At the PBEsol on HSE06 geometries level, a Ta substitutional on Al in sapphire (Al₂O₃) (charge 0, spin 1, about C3 symmetry, nucleus: O with 4 Al at 1.86 to 2.00 Å, 3.22 Å from the atom with the most spin, mean of 3 alike) shows an isotropic part of the ¹⁷O hyperfine tensor of -1.55 MHz, an anisotropic part b of the ¹⁷O hyperfine interaction (A∥ = a_iso + 2b) of -0.55 MHz, an electric quadrupole interaction constant eQV_zz/h of O-17 of 2.17 MHz and a Voronoi spin population of the atom of 0.013 electrons.
According to r²SCAN on HSE06 geometries, a defect pair of an O vacancy and a W substitutional on Hf in baddeleyite-type HfO₂ (charge +2, spin 1, on the O site with 3 Hf at a mean 2.08 Å, about C1 symmetry, nucleus: O with 1 W at 1.93 Å and 2 Hf at 2.12 to 2.22 Å, 1.93 Å from the atom with the most spin) (remark: in a test radical the isotropic part was over 25% off the all-electron value) has an isotropic part of the ¹⁷O hyperfine tensor of -1.14 MHz and an anisotropic part b of the ¹⁷O hyperfine interaction (A∥ = a_iso + 2b) of -3.62 MHz.
At the r²SCAN on HSE06 geometries level, a defect pair of a Si substitutional on Hf and a C substitutional on O in ordered Hf₀.₅Zr₀.₅O₂ in Pc, monoclinic (polar orthorhombic phase, Hf and Zr in alternate (001) planes, charge -1, spin 1/2, on the O site with 2 Hf and 2 Zr at a mean 2.19 Å, about C1 symmetry, nucleus: O with 2 Zr at 2.12 to 2.26 Å and 2 Hf at 2.15 to 2.29 Å, 2.79 Å from the atom with the most spin) (remark: this charge is never the stable one; in a test radical the isotropic part was over 25% off the all-electron value) shows an isotropic part of the ¹⁷O hyperfine tensor of -10.9 MHz and an anisotropic part b of the ¹⁷O hyperfine interaction (A∥ = a_iso + 2b) of -4.11 MHz.
According to PBEsol on HSE06 geometries, a S substitutional on O in m-ZrO₂ (charge +3, spin 1/2, on the O site with 3 Zr at a mean 2.09 Å, about C1 symmetry, nucleus: O with 1 S at 1.64 Å and 3 Zr at 2.25 to 2.38 Å, 1.64 Å from the atom with the most spin) (remark: this charge is never the stable one) has an isotropic part of the ¹⁷O hyperfine tensor of -9.92 MHz, an anisotropic part b of the ¹⁷O hyperfine interaction (A∥ = a_iso + 2b) of -17.5 MHz, an electric quadrupole interaction constant eQV_zz/h of O-17 of -7.27 MHz and a Voronoi spin population of the atom of 0.102 electrons.